First-principles data

Compound, Symmetry, Functional, Bulk modulus K [GPa]
Ti2SiGe, Pmmm, HSE06, 126
double perovskite Ba2ZnMoO6, -, PBEsol, 142
trigonal dihafnium sulfide, P-3m1, PBEsol, 147
tetragonal Ag5Cu3, P4/mmm, PBEsol, 133
monoclinic Au2Al2SSe3, C2, PET-OMAD-S (machine-learned potential), 39
tetragonal Rh4NiIrAl6, I4/mmm, HSE06, 215
Zn3CdIn2P2N8, P1, PBEsol, 169
monoclinic Al5N2AsSb2, Cm, PET-MAD-S 1.6 (machine-learned potential), 89
rhombohedral Ti3N, R-3c, PBEsol, 167
monoclinic HgPb2Cl4, C2/m, rev-vdW-DF2, 9
PdPtGe2, Pmn21, PBEsol, 155
Be4Te3O, P-43m, MACE-MPA-0 (machine-learned potential), 89
tetragonal CuIn3P2Se2, P-4m2, LDA, 71
tetragonal KGaSnS4, I-4, rev-vdW-DF2, 20
tetragonal HgInAlTe4, I-4, optB88-vdW, 38
orthorhombic VMoSi, Ima2, PBEsol, 230